Σ5(210) Cu GB co-doped with S (interstitial position 3) and C (compact substitutional position) in a cell 2 times the base size / r²SCAN (our DFT code, on a learned potential's structure, mesh ang: 32) / segregation energy per defect -0.49 eV / boundary energy 0.46 J/m²
(11-23) GB in Ru (configuration 2) with interstitial O at site 1 / r²SCAN (CP2K, on a learned potential's structure, mesh ang: 28, transmission mesh ang: 130) / specific resistance 0.716 fΩ m²
adsorbed oxygen on a single-layer Rh skin on Pt(111) (slab strained by -1.3%) / HSE06 (our DFT code, free layers: 2, k points: 16, layers: 6) / O adsorption energy at 1/4 ML -2.67 eV / change in work function at 1/4 ML 0.92 eV
Σ7 (123) coincidence site lattice (CSL) boundary of molybdenum / LDA (CP2K, unrelaxed, basis: double-ζ polarised, mesh ang: 28, reach ang: 12, transmission mesh ang: 130) / specific resistance 0.732 fΩ m²
Al_Si defect coordinated to 1 Ti and 3 Si at site 3 in plane 1 of Si/a-Ti0.33Si0.67 junction sample 4 / HSE06 with spin–orbit coupling / segregation energy from the bulk -1.32 eV / shift of the electron barrier 0.200 eV
H3C-GeH3 bond activation by insertion of SiH2 / CCSD(T) (Psi4, basis: cc-pV(T+d)Z) / reaction energy -241.17 kJ/mol
Ru bicrystal boundary on (10-11) / DFT (r2SCAN) / boundary energy 0.57 J/m² / excess volume 0.0591 Å / specific resistance 0.286 fΩ m²
adsorbed oxygen on a single-layer Zr skin on Hf(0001) (slab strained by +0.7%) / the mean of r²SCAN and BEEF-vdW / O adsorption energy from 1/2 to 1 ML -5.12 eV / energy of swapping the top two layers under oxygen -0.045 eV/atom
Σ7 (123) CSL boundary in copper with solute O in interstitial void 1 / r²SCAN (CP2K, on a learned potential's structure, mesh ang: 28, transmission mesh ang: 130) / specific resistance 0.795 fΩ m²
O2 on Rh(111) with 3/8 ML of preadsorbed O next to the pair / r²SCAN (our DFT code, cutoff ev: 700) / O2 dissociation barrier 0.21 eV / O2 dissociative adsorption energy -2.32 eV / work function before O2 arrives 6.04 eV
Ru grain boundary on (10-11) with interstitial hole 2 occupied by S / r²SCAN (VASP, on a learned potential's structure, cutoff ev: 450, mesh ang: 32, semicore: True) / segregation energy per defect -1.28 eV
gallium diffusion via the Si⁰–Si²⁺–O pathway at the SiO2/Si(110) interface (model E, entry 32, d(Si–Si) = 2.33 Å, ∠Si–O–Si = 138°) / hybrid DFT (HSE06) / formation energy relative to the atom in crystalline Si 3.18 eV / energy change in the hop -0.740 eV / migration barrier 0.58 eV
Si hopping along Si⁰-Si³⁺-O at a Si(111)/SiO2 interface, model B (entry 28: Si-Si 2.36 Å, Si-O-Si 135°) at -2.0% strain / hybrid DFT (HSE06) / formation energy relative to the atom in crystalline Si 3.02 eV
S migrating along Si³⁺–O–Si³⁺ at the Si(110)/SiO2 interface (model D, across site 13, Si–O–Si angle of 137°) / HSE06 (VASP, on a learned potential's structure, mesh: 2) / formation energy relative to the atom in crystalline Si 1.23 eV
oxygen on Al(111), after 10 L of O2 at 450 K / kinetic Monte Carlo on r²SCAN (VASP) / oxygen coverage 0.27 ML
B for Si in plane 3 (site 2, with 2 Ge and 2 Si as neighbours) at a contact of amorphous Ti0.33(Si,Ge)0.67 on Si0.5Ge0.5, sample 1 / HSE06 with spin–orbit coupling / segregation energy from the bulk -0.04 eV / shift of the electron barrier 0.695 eV
Ga_Si defect coordinated to 1 Ti and 4 Si at site 3 in plane 2 of Si/a-Ti0.50Si0.50 junction sample 7 / r²SCAN (our DFT code, on VASP's structure) / segregation energy from the bulk -1.12 eV / shift of the electron barrier 0.190 eV
Ru (11-23) GB with S_i (site 1) + S_i (site 2) + Ru vacancy (loose site) + O_Ru (tight site) / r²SCAN (CP2K, on a learned potential's structure) / specific resistance 0.917 fΩ m²
As_Si in the film at the a-Ti0.33Si0.67/Si interface (sample 1, site 12, neighbors: 4 Ti, 4 Si) / HSE06 with spin–orbit coupling / segregation energy from the bulk -0.54 eV / shift of the electron barrier 0.01 eV
O on Cu(111) exposed to 10 L O2 at 450 K / the mean of r²SCAN and BEEF-vdW (remark: a bulk oxide is more stable; a saddle wasn't confirmed) / adsorption energy of the last O atoms -1.55 eV / mean O adsorption energy -1.60 eV
Si hopping along Si²⁺-O-C(for Si³⁺) at a Si(110)/SiO2 interface, model D (across 12: Si-O-Si 134°) / HSE06 (CP2K, on relaxed structures, arrangements: 3) / formation energy relative to the atom in crystalline Si 2.49 eV
C-doped a-Ti0.62(Si,Ge)0.38/Si0.5Ge0.5 contact sample 1 (dopant on Si site 1, plane 3, coordination: 2 Ge + 2 Si) / DFT (r2SCAN) / volume added by the dopant -15.4 Å³ / energy left once the dopant is taken out 0.00056 eV / volume change left once the dopant is taken out, in size 0.16 Å³
oxygen on the (0001) face of cobalt subjected to +1% strain / BEEF-vdW (VASP, free layers: 2, k points: 12, layers: 6) / O adsorption energy at 1/4 ML -2.56 eV / change in work function at 1/4 ML 0.78 eV
B migration along the Si¹⁺–Si¹⁺–O path at the Si(110)/SiO2 interface under -1.2% strain (model A, entry 30, Si–Si bond length 2.36 Å, Si–O–Si bond angle 143°) / r²SCAN (VASP, relaxed, arrangements: 3, test path: True) / migration barrier 1.01 eV